- bond scission of adsorbed W(CH₃) that gives W(CH₂)* and H* on tungsten (110): harmonic transition-state theory on rev-vdW-DF2 (remark: this method missed its lab check on barriers) log10 of the forward rate constant in s⁻¹ (200 °C) 8.5, log10 of the forward rate constant in s⁻¹ (300 °C) 9.0, log10 of the forward rate constant in s⁻¹ (400 °C) 9.4, log10 of the backward rate constant in s⁻¹ (300 °C, per site at unit coverages) 5.9
- SiH₄ on amorphous Si₂N₂O with 1.7 NH₂/nm², 3.4 OH/nm² and 3.4 NH/nm², coverage 0.85 × 10¹⁴ cm⁻², molecular state: r2SCAN+rVV10 (remark: not checked against measurements; one small patch, and a learned potential made the glass; the surface is metastable, as it has a lower form) adsorption energy (negative if bound) -0.30 eV
- gas-phase reaction PEt3 + HF → PEt2F + C2H6: ωB97M(2)//PBE0-D3(BJ) (remark: not checked against measurements; the barrier from the reactants' complex may be much higher) activation enthalpy at 298 K (one step, from separated reactants) 248.3 kJ/mol
- Li₂La₂Si₃ [Cmcm, #63], geometry optimized at the r²SCAN level, axis convention a < c < b: r2SCAN + SOC ballistic conductance per area (across the (001) plane) 0.102 ×10¹⁵ S/m², ballistic conductance per area (across the (100) plane) 0.0981 ×10¹⁵ S/m², ballistic conductance per area (across the (010) plane) 0.0568 ×10¹⁵ S/m², ballistic conductance per area (across the (110) plane) 0.0974 ×10¹⁵ S/m², ballistic conductance per area (across the (101) plane) 0.100 ×10¹⁵ S/m², ballistic conductance per area (across the (011) plane) 0.0983 ×10¹⁵ S/m²
- one F atom replacing one O atom in amorphous Ga-Zn oxide (Ga:Zn atomic ratio 1:5), on O site, pre-defect bond distances 1.82 Å to Ga and 1.94/2.07/2.11 Å to Zn: HSE06 (relaxed in HSE06) (remark: a learned potential made the glass; not checked against measurements; one site in one model; the ion has left its site, so it's more like an interstitial near a neutral vacancy) transition level below conduction band (+1/-1) -0.54 eV
- TiI₂* → TiI* + I* on N/Ti-terminated TiN(100): harmonic transition-state theory on r2SCAN+rVV10//rev-vdW-DF2 (remark: the same calculation in rev-vdW-DF2 missed its lab check on barriers; the saddle has no imaginary mode on a rigid slab) log10 of the forward rate constant in s⁻¹ (200 °C) -2.3, log10 of the forward rate constant in s⁻¹ (300 °C) 0.3, log10 of the forward rate constant in s⁻¹ (400 °C) 2.0, log10 of the backward rate constant in s⁻¹ (300 °C, per site at unit coverages) 8.6
- β-Si₃N₄(0001) with surface group densities of 6.0 nm⁻² (OH) and 6.0 nm⁻² (NH), reaction Ru(tmm)(CO)3 → Ru(tmm)(CO)2* + CO (Ru(tmm)(CO)3 = tricarbonyl(trimethylenemethane)ruthenium) at a full inhibitor layer of (dimethylamino)trimethylsilane (bound by SiMe3(NMe2) + H* → SiC3H9* + C2H7N; 2.0 per nm²), slab cell with a surface area of 1.50 nm²: r2SCAN+rVV10 (remark: not checked against measurements; a higher saddle may lie on the way; an unconfirmed saddle; the slab has a lower form) transition-state energy (relative to the separated reactants) 2.49 eV, activation barrier (from the adsorbed state) 2.93 eV, shift of the transition-state energy by the inhibitor (inhibited less uninhibited surface, each at its best site) 1.35 eV
- freestanding (101)-oriented HfO₂ thin film 8 cation layers thick, cut from the ferroelectric orthorhombic Pca2_1 phase, polarization along c, 2 F⁻ adsorbed on the positive surface and 2 O replaced by F on the negative surface per 36 Å² cell: HSE06 on r2SCAN+rVV10 geometries (remark: not checked against measurements; includes the effect of the field from its faces' net charge; it may have no barrier to the lower form; only metastable) excess energy per surface area (mean of both faces, relative to the crystal and free HF and H2O at 0 K) 0.820 J/m², energy relative to the bulk monoclinic (P21/c) phase and free HF and H2O at 0 K 305.4 meV per cation, energy change from the bare film (per pair of charges put on the faces, taking up HF and giving off H2O, negative if favorable) -2.505 eV